* Ba2Ga3Pd (Pmm2, No. 25): DFT-r2SCAN states at the Fermi level 0.34 per eV per atom
* Ge4IrLa2Rh3 (P-4m2, No. 115): DFT-r2SCAN states at the Fermi level 0.48 per eV per atom
* AlLa2Mg3Pd2 (Cm, No. 8): DFT-r2SCAN states at the Fermi level 0.47 per eV per atom
* AuScZnZr (Pmm2, No. 25): DFT-r2SCAN states at the Fermi level 0.54 per eV per atom
* Al8Pd3Y3 (Immm, No. 71): DFT-r2SCAN states at the Fermi level 0.35 per eV per atom
* ZrPS (P4/nmm): DFT-r2SCAN states at the Fermi level 0.32 per eV per atom
* Mo5SnTa6 (Immm, No. 71): DFT-r2SCAN states at the Fermi level 0.58 per eV per atom
* AsSSm (Pnma, No. 62): DFT-r2SCAN states at the Fermi level 0.006 per eV per atom
* Ag3Ba3In8 (Immm, No. 71): DFT-r2SCAN states at the Fermi level 0.39 per eV per atom
* CsV3F9 (P6/mmm): r²SCAN+U states at the Fermi level 0.28 per eV per atom
* Ba2MgGa3Ge4 (P-4m2): DFT-r2SCAN states at the Fermi level 0.26 per eV per atom
* CaMgSc2Zn4 (R-3m, No. 166): DFT-r2SCAN states at the Fermi level 0.51 per eV per atom
* Co3ZnAl4 (P4/mmm): DFT-r2SCAN states at the Fermi level 0.22 per eV per atom
* Pt3In (I4/mmm): DFT-r2SCAN states at the Fermi level 0.67 per eV per atom
* MgPtCuZn (I-4m2): DFT-r2SCAN states at the Fermi level 0.32 per eV per atom
* Co2SnZr (P63/mmc, No. 194): DFT-r2SCAN states at the Fermi level 0.48 per eV per atom
* CaIn3Sc5 (P63/mcm, No. 193): DFT-r2SCAN states at the Fermi level 0.67 per eV per atom
* PS2SnY4 (P2/m, No. 10): DFT-r2SCAN states at the Fermi level 0.29 per eV per atom
* AgIn2Ga9 (P4/mmm): DFT-r2SCAN states at the Fermi level 0.38 per eV per atom
* Al8Rh4Y (I4/mmm, No. 139): DFT-r2SCAN states at the Fermi level 0.42 per eV per atom
* Ir4Ta3Ti (P4/mmm, No. 123): DFT-r2SCAN states at the Fermi level 0.67 per eV per atom
* Rb3Cu2NiCl9 (P-3m1): r²SCAN+U states at the Fermi level 0.16 per eV per atom
* Ge2NpRh2 (I4/mmm, No. 139): DFT-r2SCAN states at the Fermi level 0.45 per eV per atom
* AsPtTe2Y4 (P2/m, No. 10): r²SCAN+rVV10 states at the Fermi level 0.58 per eV per atom